DFT results

1. the first transition state in the aqueous cleavage of the Si-Ge bond of Si(GeH3)(SiH3)(OH)-GeH3 (a cluster model of SiGe) by HF, 3 further explicit waters, etchant at 1 mol/L, associative path; at this point: Si-F forms and 2 H transfers: ωB97M-V/SMD//B3LYP-D4 Si-Ge Wiberg bond order (bond to the leaving group) 0.91, intrinsic atomic orbital charge on the central Si 0.79 e, intrinsic atomic orbital charge on the leaving Ge 0.15 e, Si-F Wiberg bond order (forming bond) 0.31
2. TS1 structure on the aqueous-phase pathway for Si–Ge scission of Si(GeH3)(SiH3)(OH)-GeH3 (a molecular model of SiGe) by the OH⁻ anion, 3 further explicit waters, etchant at 1 mol/L, associative path; at this point: Si-O forms: ωB97M-V/SMD//B3LYP-D4 Si-Ge Wiberg bond order (bond to the leaving group) 0.94, intrinsic atomic orbital charge on the central Si 0.67 e, intrinsic atomic orbital charge on the leaving Ge 0.20 e, Si-O Wiberg bond order (forming bond) 0.16
3. reaction intermediate for oxidation of the Si-Ge bond in Si(OH)2F-GeH3 (SiGe cluster) by aqueous H2O2, 3 further explicit waters, etchant at 1 mol/L, multistep oxidation; at this point: adduct: ωB97M-V/SMD//B3LYP-D4 Si-Ge Wiberg bond order (bond to the leaving group) 0.83, intrinsic atomic orbital charge on the central Si 1.59 e, intrinsic atomic orbital charge on the leaving Ge 0.11 e
4. first reaction intermediate in the hydrolytic scission of the Si–Ge linkage of Si(OH)3–Ge(SiH3)3 (modelling SiGe) by H2O in water, 3 further explicit waters, in pure water, associative path; at this point: adduct: ωB97M-V/SMD//B3LYP-D4 Si-Ge Wiberg bond order (bond to the leaving group) 0.82, intrinsic atomic orbital charge on the central Si 1.59 e, intrinsic atomic orbital charge on the leaving Ge -0.38 e